compound, symmetry, functional, remark, result
Cu8Ga2Al, "C2/m, No. 12", r2SCAN meta-GGA, -, lattice vibrational free energy at 50 K 31 meV per atom; lattice vibrational free energy at 100 K 28 meV per atom; lattice vibrational free energy at 200 K 10 meV per atom; lattice vibrational free energy at 298 K -19 meV per atom; lattice vibrational free energy at 600 K -151 meV per atom; lattice vibrational free energy at 1000 K -384 meV per atom
KMoO2(PO4), Fddd, r2SCAN meta-GGA, has imaginary modes, wavenumber of the most imaginary phonon mode -22 cm-1; largest phonon frequency in the Brillouin zone 1202 cm-1; highest LO phonon frequency at Γ 1202 cm-1
SrCuScTe2S, "Cmcm, No. 63", r²SCAN + SOC, "The undoped crystal's own electrons and holes change the coefficient by 10 μV/K or more up to 10¹⁸ per cm³ at 600 K and up to 10¹⁹ at 900 K, and the second set's often at heavier doping and lower temperature too. Those values hang on the gap, and on giving electrons and holes the same relaxation time. r2SCAN usually makes a gap too narrow. HSE06 gives these bands a gap of 0.90 eV", S_undoped(300 K) 98 μV/K; S_undoped(600 K) 31 μV/K; S_undoped(900 K) 15 μV/K
Mg2TeS, "R3m, No. 160", HSE06 hybrid DFT, -, electronic dielectric constant 4.50; RI 2.12; Δn 0.022; sub-bandgap reflectance 0.129; high-frequency polarizability α∞ 14.2 Å³ per formula unit
Ga7Te10, "R32, No. 155", r²SCAN+rVV10 and r²SCAN, -, wavenumber ν̃ of the most intense IR line 174 cm-1; integrated IR intensity (strongest peak) 474 km/mol; total infrared absorption intensity 2478 km/mol; highest longitudinal-optic (LO) polar mode frequency 246 cm-1
BeCdGe2As4, "I-4, No. 82", r2SCAN meta-GGA, -, average volume per atom 22.4 Å3/atom
(HNO3)(XeF2), "Pnma, No. 62", r²SCAN+rVV10, -, lattice vibrational free energy at 50 K 108 meV per atom; lattice vibrational free energy at 100 K 105 meV per atom; lattice vibrational free energy at 200 K 90 meV per atom; lattice vibrational free energy at 298 K 68 meV per atom; lattice vibrational free energy at 600 K -30 meV per atom; lattice vibrational free energy at 1000 K -209 meV per atom
LaTiVO6, "P3, No. 143", r2SCAN meta-GGA, -, spontaneous polarization 13.8 μC cm⁻²; upper-bound estimate of the polarization reversal barrier Eb 18.3 meV per atom; potential-well depth of the polar phase (upper limit) 18.3 meV per atom; upper limit of the intrinsic coercive field 25.5 MV/cm; E_nonpolar − E_polar 18.3 meV per atom
CaCu2S2, "P-3m1, No. 164", r2SCAN meta-GGA, -, Frohlich mass (hole) 0.70 m_0; electron Fröhlich mass 0.22 m_0
Rb3Nb(O2)4, "I-42m, No. 121", r2SCAN meta-GGA, -, largest phonon frequency in the Brillouin zone 911 cm-1; average phonon frequency ⟨ω⟩ 310 cm-1; Debye temperature from the mean phonon frequency 594 K; max. phononic bandgap width 269 cm-1; zero-point vibrational energy 57.6 meV per atom; specific heat at constant volume at 298 K 0.501 J g⁻¹ K⁻¹
Sr4FePtO8, Cmmm, r²SCAN+U, -, centroid of the Sr-projected phonon DOS 133 cm-1; centroid of the Fe-projected phonon DOS 264 cm-1; centroid of the Pt-projected phonon DOS 198 cm-1; centroid of the O-projected phonon DOS 349 cm-1
Y2TeO6, "P2_12_12_1, No. 19", r2SCAN meta-GGA, without LO-TO splitting, highest-frequency Γ mode without LO–TO splitting 759 cm-1